hydroxylated m-HfO2(001) at a bridging OH coverage of 7.6 nm⁻², C atom (in C9H17N2Zr; bonded to 3 H, N and Zr) of the adsorbed product of the step O-H* + ZrCp(NMe2)3 → O-Zr(C5H5)(NMe2)2* + HNMe2, θ = 0.95 nm⁻²
functional: r²SCAN ΔSCF on r²SCAN+rVV10 geometries
remark: its lab check passed, but had no case like this; the product may have lower forms
E_B(C 1s) (adsorbate-free surface E_vac = 0, calibrated to one experimental line): 291.01 eV

a-SiO2 with OH coverage of 4.1 nm⁻², C atom (in a molecule with no bond to the surface; bonded to 3 H and C; one of 3 alike) of intact adsorbed tBuOH, θ = 0.69 nm⁻²
functional: HSE06 ΔSCF on r²SCAN+rVV10 geometries
remark: its lab check passed, but had no case like this; one small patch, and a learned potential made the glass; the surface is metastable, as it has a lower form
E_B(C 1s) (adsorbate-free surface E_vac = 0, calibrated to one experimental line): 290.42 eV

Ru(0001) with 1 ML of H in fcc sites, C atom (in a molecule with no bond to the surface; bonded to 2 H and 2 C; one of 2 alike) of intact adsorbed trimethyl(pyrrolidino)silane, θ = 0.99 nm⁻²
functional: RPBE ΔSCF on r²SCAN+rVV10 geometries
remark: its lab check passed, but had no case like this
E_B(C 1s) (E_F = 0, calibrated to one experimental line): 284.38 eV